At the SCAN+rVV10 level, Cd4FeOTeSe3 in P1, no. 1 (remark: doubtful: the run may have ended in a false, metastable or unconverged electronic or spin state) shows a density of states within about 0.4 eV of the Fermi level of 0.280 states/eV per atom and a spin polarisation near the Fermi level of -97.12 %.

At the HSEsol level, a slab model of the (010) surface of Ag2AlF5 (ca. 14 Å thick, in the ordered crystal's own setting, outermost F sites occupied by Cl) shows an electron affinity of 5.71 eV.

At the SevenNet-l3i5 (machine-learned potential) level, the (010) surface of Cs2PdAuO4 in Amm2 (13.0 Å film) shows a surface energy of 0.16 J/m2.

According to GGA-PBEsol, PtSe2 (platinum(IV) selenide) in Pnma, no. 62 has a density of 9.809 g/cm³, a mean distance to the nearest neighbour of 2.505 Å, a lattice constant a of 12.90 Å, a lattice constant b of 3.774 Å, a lattice constant c of 4.912 Å and a mean distance from Se to its 3 nearest neighbours of 2.522 Å. In the lab, PtSe2 (P-3m1) shows a density of 9.53 g/cm³.

At the rVV10 level, Ta2Nb2MoSe10 in R3m, no. 160 shows a density of states within about 0.4 eV of the Fermi level of 0.602 states/eV per atom.

According to r2SCAN meta-GGA, the SrCaMgP2 (110) surface in Cmc21, no. 36 (8.2 Å thick film) has a calculated smallest direct gap of 1.234 eV.

At the HSE06 hybrid DFT level, Hg substituting for Al (4-fold site) in Ba4CaInAl5 in P-6m2 (1 in 20) shows a substitution energy of -0.11 eV.

At the rev-vdW-DF2 level, La4SnPb3O4 in I4mm, no. 107 shows a volume of 23.8 Å³/atom.